1. Zr₂PS (space group R3m, rhombohedral): DFT (r2SCAN) theoretical density 5.53 g/cm3, energy relative to the most stable decomposition products 100 meV per atom, energy of cohesion 6.04 eV per atom, D(E_F) 0.68 per eV per atom
2. HgCdSeS (space group R3m, rhombohedral): r2SCANh magnetic moment 0.0 μB per atom